- tetragonal titanium orthosilicate (I4<sub>1</sub>md): GGA-PBEsol harmonic mean of the directional hole effective masses 1.539 m_e, highest Γ-point phonon frequency of the simulation cell 873.5 cm-1
- WP2 (Cmc21), (100) surface, 7.9 Å film: GAM E<sub>vac</sub> − E<sub>F</sub> 4.6 eV
- orthorhombic strontium arsenide (Immm): r²SCAN harmonic mean of the directional hole effective masses 0.753 m_e
- (100) tetragonal In<sub>2</sub>ZnPd<sub>2</sub> surface (P4/mbm), thickness t = 3.4 Å: r²SCAN mean nearest-neighbor separation 2.551 Å, slab thickness between the outermost nuclei 2.440 Å, smallest interatomic separation 2.435 Å